* the reaction N2* → 2 N* on Al-terminated Al3Ta(110): harmonic transition-state theory on optB88-vdW//rev-vdW-DF2 (remark: the same calculation in rev-vdW-DF2 missed its lab check on barriers) lg(k_fwd/s⁻¹) at 200 °C 11.9, lg(k_fwd/s⁻¹) at 300 °C 12.1, lg(k_fwd/s⁻¹) at 400 °C 12.3, log10 of the site-normalized backward rate constant in s⁻¹ at unit coverages, 300 °C -3.0, log10 of the reactive uptake coefficient per gas-surface collision at T = 300 °C -3.6
* strontium-doped TiO2 anatase (1 Sr in place of titanium and 1 vacant oxygen site in 16 formula units), configuration: lowest-energy found, stress: none, space group: Pm: r²SCAN+rVV10 (remark: not checked against measurements) effective coordination number (ECN) of strontium 5.8, maximum displacement of strontium atoms from their ideal sites 0.05 angstrom, maximum displacement of oxygen atoms from their ideal sites 0.78 angstrom
* bare wurtzite ZnO(10-10), ordered monolayer of the thiol C8H18S (R-SH → RS* + H*, R = octyl, H* on a surface anion), 2.98 molecules per nm², 1 per cell: BEEF-vdW on rev-vdW-DF2 geometries (remark: this kind of calculation missed its lab check; such changes were mostly too negative) ΔΦ (vacuum level shift, no band bending) -1.12 eV
* RhF6(ads) on Rh(111): RPBE//rev-vdW-DF2 (remark: the same calculation in rev-vdW-DF2 missed its lab check on binding energies) ΔG of adsorption at 200 °C and a pressure of 10 Pa, harmonic adsorbate model -1.86 eV, ΔG of adsorption at 300 °C and a pressure of 10 Pa, harmonic adsorbate model -1.62 eV, ΔG of adsorption at 400 °C and a pressure of 10 Pa, harmonic adsorbate model -1.39 eV
* amorphous oxide with a metal composition of In:Ga:Zn = 2:1:1, In atom (neighbours O at 2.02, 2.10, 2.12, 2.14 and 2.17 Å; nearest metal Ga at 3.11 Å), no defects, quench #2: HSE06 ΔSCF on r²SCAN geometries (remark: not checked against measurements; a learned potential made the glass) indium 3d core-level binding energy minus its mean value in the film without defects -0.23 eV
* beta-Ga2O3 in #12, Cr(Ga) center, at the Ga site with 4 O neighbors (average distance 1.84 Å), spin moment 1 μB in the +2 charge state and 2 μB in the +1 charge state, with the +1 charge state in a metastable structure: HSE06 (remark: such energies were too low in their lab check) vertical emission energy for radiative electron capture at charge state +2 1.93 eV
* bare Ru(0001), reaction Hf(MeCp)2Me(OMe) → C14H19HfO* + H* (by C-H scission; Hf(MeCp)2Me(OMe) = methoxo(methyl)bis(methylcyclopentadienyl)hafnium) at a full inhibitor layer of 3-hexyne (bound by hexyne → C6H9* + ½ H2; 3.2 per nm²), less one molecule per cell,, 1.57 nm² cell, gas at 10 Pa: transition-state theory on r²SCAN+rVV10 (remark: not checked against measurements; with estimated vibrations) Arrhenius activation energy at 250 °C, relative to the adsorbed state 0.66 eV, log10(ν / s⁻¹) of the reaction out of the adsorbed state at 250 °C 10.5, log10 of the rate constant from the adsorbed state in s⁻¹ at 250 °C 4.1, log10 of the backward rate constant (s⁻¹) at 250 °C 6.7, log10 of the reactive sticking coefficient at 250 °C -9.0
* amorphous oxide with a metal composition of In:Ga:Zn = 1:3:6, O atom (bonded to 1 In, 1 Ga and 1 Zn; 3.53 Å from the defect) at an O vacancy holding one H (charge +1; as H on metal; the missing O was bonded to 1 In, 1 Ga and 1 Zn; nearest metals Ga at 2.0 Å, Zn at 2.3 Å, In at 2.7 Å, Zn at 3.3 Å and Zn at 3.5 Å): r2SCAN (remark: such values missed their lab check; a learned potential made the glass; includes a lasting rearrangement of the glass) ¹⁷O quadrupolar coupling constant C_Q 5.19 MHz, asymmetry parameter of the nuclear quadrupole interaction 0.43